| Formula | Symmetry | Method | Result |
|---|---|---|---|
| Zr4FeRh3 | P4/mmm | DFT-r2SCAN | average Bader charge of Zr 1.48 e; average Bader charge of Fe -1.19 e; average Bader charge of Rh -1.57 e |
| BaLaSb2S6 | P2_1/c, #14 | r2SCAN+rVV10 | average Bader charge of Ba 1.51 e; average Bader charge of La 1.93 e; average Bader charge of Sb 1.25 e; average Bader charge of S -0.99 e |
| silver bismuth selenide | Fdd2, #43 | r2SCAN+rVV10 | average Bader charge of Ag 0.38 e; average Bader charge of Bi 1.11 e; average Bader charge of Se -0.75 e |
| SrGa2Al | Pnma, #62 | DFT-r2SCAN | average Bader charge of Sr 1.36 e; average Bader charge of Ga -1.15 e; average Bader charge of Al 0.94 e |